Simulation summary

- WSi₂(110)/Pca2_1-ZrO₂(001)/WSi₂(110) heterostructure under short-circuit boundary conditions, 8 cation planes thick, tetragonal WSi2 strained to fit the film, abrupt single-domain model, polarization counted from cubic fluorite, planes counted from the interface that the polarization points away from: r²SCAN+rVV10 (remark: not checked against measurements; the electrode is strained by up to 7.2%) out-of-plane polar cation-anion offset in cation plane 2 0.33 Å, out-of-plane polar cation-anion offset in cation plane 3 0.34 Å, out-of-plane polar cation-anion offset in cation plane 4 0.34 Å, out-of-plane polar cation-anion offset in cation plane 5 0.35 Å, out-of-plane polar cation-anion offset in cation plane 6 0.36 Å, out-of-plane polar cation-anion offset in cation plane 7 0.37 Å
- a-InGaO (In:Ga = 3:1), In atom (neighbours O at 2.10, 2.10, 2.12, 2.17 and 2.21 Å; nearest metal In at 3.17 Å; 2.52 Å from the defect) at an O vacancy (charge +2; the missing O was bonded to 3 In and 1 Ga; nearest metals Ga at 1.9 Å, In at 2.3 Å, In at 2.5 Å, In at 2.5 Å and In at 3.4 Å): LAK ΔSCF on r²SCAN geometries (remark: not checked against measurements; a learned potential made the glass; includes a lasting rearrangement of the glass; without the cell's charged background, about 0.2 eV higher per unit of positive charge) core-level In 3d binding-energy shift (relative to its element's mean in the defect-free film) 0.16 eV
- hexagonal hafnium diboride, DFT-r2SCAN optimised crystal structure: r²SCAN+SOC + Boltzmann transport with a constant relaxation time (remark: the same calculation in r2SCAN missed its lab check on Hall coefficients for a constant mean free path) ordinary weak-field Hall coefficient at 295 K (negative if electron-like) (field along a) -22.3 ×10⁻¹⁰ m³/C, ordinary weak-field Hall coefficient at 295 K (negative if electron-like) (field along c) -12.9 ×10⁻¹⁰ m³/C, ordinary weak-field Hall coefficient at 295 K (negative if electron-like) (averaged over directions) -19.1 ×10⁻¹⁰ m³/C
- amorphous In-Ga oxide (In:Ga = 1:1), In atom (bonded to 5 O at 2.08 to 2.21 Å), defect-free, quenched sample 4: HSE06 on r²SCAN geometries (remark: such values missed their lab check, which had only other elements; a learned potential made the glass) quadrupole coupling C_Q of ¹¹⁵In 175 MHz